DFT results

When the reaction [C5H13O2Si]* + Ru(tmm)(CO)3 → [C5H13O2Si]Ru(tmm)(CO)2* + CO (Ru(tmm)(CO)3 = tricarbonyl(trimethylenemethane)ruthenium) at a full inhibitor layer of trimethoxy(propyl)silane (bound by Si(nPr)(OMe)3 + H* → SiC5H13O2* + CH4O; 2.0 per nm²) on a-TiO2 with a surface OH coverage of 4.1 per nm² (1.46 nm² cell) is calculated with HSE06-D3(BJ)//r2SCAN+rVV10 (remark: not checked against measurements; an unconfirmed saddle; one patch of a glass that a learned potential made), the transition-state energy (relative to the separated reactants) is 1.07 eV and the activation barrier (from the adsorbed state) is 1.77 eV.

When the reaction [C4H7O2]* + HfCl4 → Cl* + [C4H7O2]HfCl3 at a full inhibitor layer of butanoic acid (bound by nPrCOOH + NH2* → C4H7O2* + NH3; 4.3 per nm²) on amorphous Si3N4, surface groups: 4.3 NH2/nm² + 4.3 NH/nm² (1.16 nm² cell) is calculated with r2SCAN+rVV10 (remark: not checked against measurements; a higher saddle may lie on the way; an unconfirmed saddle; its edge-sharing tetrahedra may be unusually reactive; one patch of a glass that a learned potential made; the slab has a lower form), the transition-state energy (relative to the separated reactants) is 1.74 eV and the activation barrier (from the adsorbed state) is 2.94 eV.

We ran HSE06-D3(BJ)//r2SCAN+rVV10 on the reaction O-H* + Ru(C6H6)(chd) → O-Ru(C6H6)(chd·H)* (Ru(C6H6)(chd) = (benzene)(1,3-cyclohexadiene)ruthenium) at a full inhibitor layer of acetic acid (bound by AcOH + OH* → C2H3O2* + H2O; 3.4 per nm²) on a-SiO2 with a surface OH coverage of 4.1 per nm² (1.45 nm² cell) (remark: not checked against measurements; a spectator ligand has slipped on or left its metal; one patch of a glass that a learned potential made; the slab has a lower form) and found that its transition-state energy (relative to the separated reactants) is 2.20 eV, its activation barrier (from the adsorbed state) is 2.99 eV, its shift of the transition-state energy by the inhibitor (inhibited less uninhibited surface, each at its best site) is 2.53 eV and its reaction energy (from the separated reactants to the adsorbed products) is 0.76 eV.

We ran optB88-vdW//r2SCAN+rVV10 on the reaction HfCl4 → HfCl3* + Cl* at a full inhibitor layer of (dimethylamino)dimethyl(octyl)silane (bound by SiMe2(nOct)(NMe2) → SiC11H26N* + CH3*; 1.3 per nm²), less one molecule per cell, on bare W(110) (1.48 nm² cell) (remark: not checked against measurements) and found that its transition-state energy (relative to the separated reactants) is -2.28 eV, its activation barrier (from the adsorbed state) is -0.02 eV, its shift of the transition-state energy by the inhibitor (inhibited less uninhibited surface, each at its best site) is 0.16 eV and its reaction energy (from the separated reactants to the adsorbed products) is -2.51 eV.

We ran rev-vdW-DF2//r2SCAN+rVV10 on the reaction [C5HF6O2]* + MoCl5 → Cl* + [C5HF6O2]MoCl4* at a full inhibitor layer of hexafluoroacetylacetone (enol) (bound by Hhfac + OH* → C5HO2F6* + H2O; 2.7 per nm²) on a-Al2O3 with a surface OH coverage of 7.2 per nm² (1.11 nm² cell) (remark: not checked against measurements; from a constrained structure, not a true saddle; one patch of a glass that a learned potential made; the slab has a lower form) and found that its transition-state energy (relative to the separated reactants) is 3.24 eV and its activation barrier (from the adsorbed state) is 3.64 eV.

When the reaction Hf(NMe2)4 → HfC8H24N4(H)* (in which the surface's O-H bond parts, with what it took from the surface in brackets; Hf(NMe2)4 = tetrakis(dimethylamido)hafnium) at a full inhibitor layer of (dimethylamino)trimethylsilane (bound by SiMe3(NMe2) + H* → SiC3H9* + C2H7N; 2.5 per nm²) on a-HfO2 with a surface OH coverage of 6.7 per nm² (1.19 nm² cell) is calculated with optB88-vdW//r2SCAN+rVV10 (remark: not checked against measurements; one patch of a glass that a learned potential made), the transition-state energy (relative to the separated reactants) is -0.78 eV, the activation barrier (from the adsorbed state) is 0.44 eV and the shift of the transition-state energy by the inhibitor (inhibited less uninhibited surface, each at its best site) is 1.50 eV.

We ran rev-vdW-DF2//r2SCAN+rVV10 on the reaction MoO2Cl2 → MoO2Cl* + Cl* at a full inhibitor layer of butanal (bound by butanal → C4H7O* + ½ H2; 5.9 per nm²), less one molecule per cell, on pristine Mo(110) (1.54 nm² cell) (remark: not checked against measurements; the top may be a constrained point on the way into the layer) and found that its transition-state energy (relative to the separated reactants) is -0.45 eV.

We ran HSE06-D3(BJ)//r2SCAN+rVV10 on the reaction [C6H6N]* + MoO2Cl2 → Cl* + [C6H6N]MoO2Cl at a full inhibitor layer of aniline (bound by aniline + OH* → C6H6N* + H2O; 4.3 per nm²), less one molecule per cell, on a-InGaZnO4 with a surface OH coverage of 6.9 per nm² (1.16 nm² cell) (remark: not checked against measurements; an unconfirmed saddle; one patch of a glass that a learned potential made; the slab has a lower form) and found that its transition-state energy (relative to the separated reactants) is -0.36 eV and its activation barrier (from the adsorbed state) is 0.86 eV.

We ran PBE0-D3(BJ) on r2SCAN+rVV10 geometries on the reaction Si-O + NH3 → Si-NH2 + H-O of one molecule with one Si-O bond in amorphous SiO2 with one OH group to six Si (modelled as Si36O75H6) (at one 1.61 Å bond picked as typical, with the attacked Si bonded to 4 O, and the leaving O to 2 Si at an angle of 156° to the bond) (remark: barely checked against measurements; the glass is a bond-switching model; probably about 0.2 eV too low, to judge by coupled cluster on molecules) and found that its transition-state energy (relative to the free gas and the empty glass) is 1.54 eV and its activation barrier (from the molecule's lowest state beside the bond) is 1.83 eV.

We ran HSE06-D3(BJ)//r2SCAN+rVV10 on the reaction Ru(cymene)(chd) → Ru(cymene)* + chd (with one of the surface's OH pulled off it and onto the Ru in the product's settled form; Ru(cymene)(chd) = (1,3-cyclohexadiene)(p-cymene)ruthenium) on Cu2O(100) with a bridging OH density of 5.6 nm⁻², as a model of the native oxide on Cu (1.43 nm² cell) (remark: r2SCAN+rVV10 missed its lab check on barriers; a higher saddle may lie on the way; a lower path may exist; the saddle may be that of another motion) and found that its transition-state energy (relative to the separated reactants) is 1.21 eV.

When the reaction [C6H6N]* + Hf(NMe2)4 → NMe2* + [C6H6N]Hf(NMe2)3* (Hf(NMe2)4 = tetrakis(dimethylamido)hafnium) at a full inhibitor layer of aniline (bound by aniline + OH* → C6H6N* + H2O; 2.3 per nm²) on hydroxylated monoclinic ZrO2 (-111) surface with a bridging OH density of 4.5 nm⁻² (1.33 nm² cell) is calculated with rev-vdW-DF2//r2SCAN+rVV10 (remark: not checked against measurements; from a constrained structure, not a true saddle; the top may be a constrained point on the way into the layer), the transition-state energy (relative to the separated reactants) is -0.32 eV.

When the reaction MoO2Br2 → MoO2Br* + Br* at a full inhibitor layer of butanethiol (bound by BuSH → C4H9S* + ½ H2; 5.6 per nm²) on clean TiN(100) surface (1.78 nm² cell) is calculated with rev-vdW-DF2//r2SCAN+rVV10 (remark: not checked against measurements; from a constrained structure, not a true saddle; other bonds change too; the inhibitors move aside, over an unknown barrier; the reference layer relaxed to a lower form; the top may be a constrained point on the way into the layer), the transition-state energy (relative to the separated reactants) is 1.27 eV and the shift of the transition-state energy by the inhibitor (inhibited less uninhibited surface, each at its best site) is 4.75 eV.

We ran r2SCAN+rVV10 on the reaction Ru(tmm)(CO)3 → Ru(tmm)(CO)2* + CO (Ru(tmm)(CO)3 = tricarbonyl(trimethylenemethane)ruthenium) at a full inhibitor layer of aniline (bound by aniline + OH* → C6H6N* + H2O; 3.9 per nm²), less one molecule per cell, on a-Ta2O5 with a surface OH coverage of 4.7 per nm² (1.27 nm² cell) (remark: not checked against measurements; one patch of a glass that a learned potential made; the slab has a lower form) and found that its transition-state energy (relative to the separated reactants) is 1.36 eV, its activation barrier (from the adsorbed state) is 1.99 eV, its shift of the transition-state energy by the inhibitor (inhibited less uninhibited surface, each at its best site) is 0.67 eV, its reaction energy (from the separated reactants to the adsorbed products) is 1.01 eV and its reaction energy (from the separated reactants to the separated products) is 1.16 eV.

When the reaction Ru(chd)(CO)3 → C9H7O3Ru* + H* (by C-H scission; Ru(chd)(CO)3 = tricarbonyl(1,3-cyclohexadiene)ruthenium) at a full inhibitor layer of 3-hexyne (bound by hexyne → C6H9* + ½ H2; 3.2 per nm²), less one molecule per cell, on bare Ru(0001) (1.57 nm² cell) is calculated with rev-vdW-DF2//r2SCAN+rVV10 (remark: not checked against measurements), the transition-state energy (relative to the separated reactants) is 0.90 eV, the activation barrier (from the adsorbed state) is 1.40 eV and the shift of the transition-state energy by the inhibitor (inhibited less uninhibited surface, each at its best site) is 3.31 eV.

When the reaction Si-O + H2O → Si-OH + H-O of one molecule with one Si-O bond in amorphous Si40O70 cell representing SiOₓ at x = 1.75 (at one 1.63 Å bond picked for a low transition state, with the attacked Si bonded to 4 O, and the leaving O to 2 Si at an angle of 137° to the bond) is calculated with r2SCAN+rVV10 (remark: barely checked against measurements; the glass is a bond-switching model; probably about 0.2 eV too low, to judge by coupled cluster on molecules), the transition-state energy (relative to the free gas and the empty glass) is 0.31 eV and the activation barrier (from the molecule's lowest state beside the bond) is 0.84 eV.

We ran r2SCAN+rVV10 on the reaction Hf(NMe2)4 → C8H23HfN4* + H* (by C-H scission; Hf(NMe2)4 = tetrakis(dimethylamido)hafnium) at a full inhibitor layer of butyl(dimethylamino)dimethylsilane (bound by SiMe2(nBu)(NMe2) → SiC8H20N* + ½ H2; 1.3 per nm²), less one molecule per cell, on bare Cu(111) (1.48 nm² cell) (remark: not checked against measurements) and found that its transition-state energy (relative to the separated reactants) is -0.50 eV and its activation barrier (from the adsorbed state) is 0.99 eV.